DFT results

At the r2SCAN+SOC level, MnNi$_{9}$Sn$_{2}$ in No. 123 shows an orbital magnetic moment of manganese with spins along c of 0.014 μ_B and a m$_{orb}$(Mn) for M ∥ a of 0.016 μ_B. According to r2SCAN+SOC, TiAl in No. 51 has an orbital magnetic moment of titanium with spins along c of -0.011 μ_B. According to r2SCAN+rVV10 with HSE06 band edges, R-3m GeSb2Te4(0001) on P-3m1 CaCd2P2(0001) (remark: this method missed its lab check) has a valence band discontinuity ΔE$_{v}$ (positive if higher in GeSb$_{2}$Te$_{4}$) of -0.16 eV and a conduction band discontinuity ΔE$_{c}$ (positive if higher in GeSb$_{2}$Te$_{4}$) of -1.66 eV. According to r2SCAN+rVV10 with HSE06 band edges, a Gd-for-Zr substitution in ZrNBr in No. 166 (remark: 4f levels left out) has a (0/1-) acceptor level above the valence band of 0.12 eV. At the r²SCAN level, SrMg$_{9}$Pt$_{2}$ in No. 141 shows an electric field gradient V$_{zz}$ at Pt of -5.98 ×10²¹ V/m² and an EFG asymmetry (Pt) of 0.88. According to r²SCAN, the 197Au Mössbauer resonance in Ca$_{3}$AuZn in No. 12 has a quadrupolar splitting for Au of -0.55 mm/s, an electric field gradient V$_{zz}$ at Au of -5.15 ×10²¹ V/m² and an EFG asymmetry (Au) of 0.10. According to r²SCAN, La$_{2}$YAu$_{2}$ in No. 127 has an electric field gradient V$_{zz}$ at Au of 31.8 ×10²¹ V/m², an EFG asymmetry (Au) of 0.62, a magnitude of the Au quadrupole coupling constant of 421 MHz and a highest Au NQR frequency of 223 MHz. At the r2SCAN+SOC level, Ni$_{2}$Pd$_{2}$Cu in No. 65 shows a magnetocrystalline anisotropy K of 0.92 MJ/m³, a magneto-crystalline anisotropy energy E$_{MCA}$ of 0.18 meV per magnetic atom, an anisotropy field B$_{a}$ of 6.7 T, a magnetic hardness parameter κ of 3.13 and a BH_max limit of 24 kJ/m³. At the r²SCAN level, Pd$_{2}$Pt$_{3}$Au in No. 12 shows an electric field gradient V$_{zz}$ at Au of 1.12 ×10²¹ V/m², an EFG asymmetry (Au) of 0.46, a magnitude of the Au quadrupole coupling constant of 14.9 MHz and a highest Au NQR frequency of 7.69 MHz. At the r²SCAN level, the 197Au Mössbauer spectrum of HfRhAu in I4mm shows a quadrupolar splitting for Au of -2.74 mm/s, an electric field gradient V$_{zz}$ at Au of -25.8 ×10²¹ V/m² and an EFG asymmetry (Au) of 0.00. According to r²SCAN, La3PdCu3 in Imm2 has an electronic DOS g(E$_{F}$) of 0.73 per eV per atom and a γ$_{bare}$ of 11.97 mJ/(mol K²). According to r2SCAN+SOC, Cu$_{2}$InCrO$_{4}$ in No. 164 has a magnetocrystalline anisotropy K of -0.024 MJ/m³ and a magneto-crystalline anisotropy energy E$_{MCA}$ of -0.015 meV per magnetic atom.